compound, space group, system, method, remark, result
MoSSe, No. 164, "uniaxially strained by +4.5% along [0001], zero transverse strain", PET-OMAD-S+D3(BJ) (machine-learned potential), -, E_strain 7.845 meV per atom; longitudinal stress in uniaxial tension (+) or compression (−) 2.828 GPa
Na3MnCPO7, P21/m, -1% uniaxial strain along [001], MACE-MPA-0 (machine-learned potential), -, E_strain 0.356 meV per atom; longitudinal stress in uniaxial tension (+) or compression (−) -0.899 GPa
TlGaPAs, P3m1, -1% uniaxial strain along [0001], MACE-MPA-0 (machine-learned potential), -, E_strain 0.676 meV per atom; longitudinal stress in uniaxial tension (+) or compression (−) -0.834 GPa
BaNi2GeAs, No. 12, +2% axial strain in the [010] direction, SevenNet-0 (machine-learned potential), -, E_strain 1.781 meV per atom; longitudinal stress in uniaxial tension (+) or compression (−) 1.457 GPa
Ba3Ti2SnO9, No. 65, "uniaxially strained by +2.4% along [100], zero transverse strain", SevenNet-0 (machine-learned potential), -, E_strain 6.699 meV per atom; longitudinal stress in uniaxial tension (+) or compression (−) 6.380 GPa
YSc2InN4, I-4m2, "+2.4% biaxial strain in the (110) plane, other dimensions held", DFT (PBE), doubtful, E_strain 18.15 meV per atom
ordered W0.75Mo0.25O3, No. 123, under biaxial strain of -0.5% in the (001) plane, SevenNet-0 (machine-learned potential), -, E_strain 1.364 meV per atom; average in-plane stress (σ_xx + σ_yy)/2 (tensile > 0) -3.080 GPa
WO3, No. 113, under biaxial strain of +2.4% in the (001) plane, r2SCAN meta-GGA, -, E_strain 5.816 meV per atom; average in-plane stress (σ_xx + σ_yy)/2 (tensile > 0) 2.246 GPa
AgGaSn, No. 107, under biaxial strain of +1% in the (001) plane, MACE-MPA-0 (machine-learned potential), -, E_strain 0.546 meV per atom; average in-plane stress (σ_xx + σ_yy)/2 (tensile > 0) 0.390 GPa
MoS2, -, "2D slab, in-plane strain: +0.5%, biaxial", GFN1-xTB (tight binding), -, E_strain 0.529 meV per atom; avg. in-plane σ_2D (tension > 0) 0.537 N/m
ZrO2, No. 137, +1% axial strain in the [001] direction, rigid-ion Morse (force field), doubtful, E_strain 2.105 meV per atom; longitudinal stress in uniaxial tension (+) or compression (−) 6.187 GPa
ordered Sn0.125Si0.375Ge0.5, No. 160, under biaxial strain of -3.6% in the (10-10) plane, DFT-LDA, doubtful, E_strain 30.16 meV per atom